formula	space group	system	method	result
TiTaRu2	P2/m	-	DFT-LDA	heat of formation -0.15 eV per atom
cubic VNiAs	F4̄3m, #216	fixed VNiSb cell	DFT (PBEsol)	incompressibility 72 GPa
trigonal Ag₂AuSn	P3m1, #156	under 8 GPa	optB88-vdW	mean atomic volume 18.7 A^3/atom
tetragonal MgScSe₂I	I4̄m2, #119	applied [001]–[100] shear of +0.75%	hybrid DFT (HSE06)	calculated direct gap Eg,dir 2.773 eV
tetragonal RhPt	P4/mmm, #123	-0.8% isotropic strain within the (110) plane	CHGNet 0.3.0 (machine-learned potential)	E_strained − E_unstrained 0.889 meV atom⁻¹; mean in-plane stress σ∥ (positive = tensile) -1.166 GPa
orthorhombic Al₃AsSb₂	Imm2, #44	-	revPBE+D3(BJ)	mean atomic volume 26.4 A^3/atom
monoclinic GeSiN₂O	Cm, #8	uniaxial strain ∥ [001]: +1.2%	PET-OMAD-S (machine-learned potential)	mean atomic volume 12.9 A^3/atom
hexagonal Al₂SeS	P6̄m2, #187	-	r2SCAN+rVV10	calculated E_gap 1.54 eV